Calculated properties

| formula | space group | theory | rigidity modulus [GPa] | modulus of elasticity in tension [GPa] | Poisson ratio | density [g/cc] | bulk modulus [GPa] | A^U |
|---|---|---|---|---|---|---|---|---|
| Y12Pd6Al | Im-3 | r2SCAN | 24.4 | 64.9 | 0.33 | 5.85 | 62.8 | 0.14 |
| NbCoIrZn | F-43m | r2SCAN | 76.1 | 205 | 0.34 | 12 | 217 | 1.6 |
| PtInSn intermetallic | F-43m | r2SCAN | 33.7 | 91.7 | 0.36 | 10.7 | 108 | 0.00 |
| La2InSn intermetallic | Amm2 | r2SCAN | 30.3 | 76.7 | 0.27 | 6.49 | 54.4 | 0.76 |